compound & symmetry & theory & result \\
\hline
Ag$_2$SeF$_6$ & No. 12 & r2SCAN meta-GGA & axial strain ε$_a$ (%) at a volume strain of 1% 0.49; percent change in lattice parameter b per 1% change in volume 0.29; Δc/c$_0$ in percent at a ΔV/V$_0$ of 1% 0.58 \\
indium beta-alumina (Al$_{11}$InO$_{17}$) & - & r2SCAN meta-GGA & axial strain ε$_a$ (%) at a volume strain of 1% 0.29; Δc/c$_0$ in percent at a ΔV/V$_0$ of 1% 0.42 \\
K$_3$HSe$_2$O$_8$ & No. 15 & r2SCAN meta-GGA & axial strain ε$_a$ (%) at a volume strain of 1% 0.36; percent change in lattice parameter b per 1% change in volume 0.43; Δc/c$_0$ in percent at a ΔV/V$_0$ of 1% 0.26 \\
CuCdVO4 & Cmcm & r2SCAN meta-GGA & axial strain ε$_a$ (%) at a volume strain of 1% 0.37; percent change in lattice parameter b per 1% change in volume 0.55; Δc/c$_0$ in percent at a ΔV/V$_0$ of 1% 0.08 \\
Zr-Cu-Sn compound Zr$_5$CuSn$_3$ & No. 193 & r2SCAN meta-GGA & axial strain ε$_a$ (%) at a volume strain of 1% 0.31; Δc/c$_0$ in percent at a ΔV/V$_0$ of 1% 0.38 \\
CsMgPO4 & P21/c & r2SCAN meta-GGA & axial strain ε$_a$ (%) at a volume strain of 1% 0.15; percent change in lattice parameter b per 1% change in volume 0.62; Δc/c$_0$ in percent at a ΔV/V$_0$ of 1% 0.25 \\
Rh$_2$YB$_2$C & No. 139 & r2SCAN meta-GGA & axial strain ε$_a$ (%) at a volume strain of 1% 0.34; Δc/c$_0$ in percent at a ΔV/V$_0$ of 1% 0.33 \\
Bi2Fe4O9 & Pbam & r²SCAN+U & axial strain ε$_a$ (%) at a volume strain of 1% 0.51; percent change in lattice parameter b per 1% change in volume 0.27; Δc/c$_0$ in percent at a ΔV/V$_0$ of 1% 0.22 \\
molybdenum sulfide (Mo$_3$S$_4$) & No. 148 & r2SCAN meta-GGA & axial strain ε$_a$ (%) at a volume strain of 1% 0.34; Δc/c$_0$ in percent at a ΔV/V$_0$ of 1% 0.33 \\
Al2SnO5 & Cmcm & r2SCAN meta-GGA & axial strain ε$_a$ (%) at a volume strain of 1% 0.27; percent change in lattice parameter b per 1% change in volume 0.31; Δc/c$_0$ in percent at a ΔV/V$_0$ of 1% 0.41 \\
monoclinic TaS$_3$ & No. 11 & r²SCAN+rVV10 & axial strain ε$_a$ (%) at a volume strain of 1% 0.52; percent change in lattice parameter b per 1% change in volume 0.10; Δc/c$_0$ in percent at a ΔV/V$_0$ of 1% 0.47 \\
Cu2CdSiSe2S2 & C2 & r2SCAN meta-GGA & axial strain ε$_a$ (%) at a volume strain of 1% 0.39; percent change in lattice parameter b per 1% change in volume 0.28; Δc/c$_0$ in percent at a ΔV/V$_0$ of 1% 0.29 \\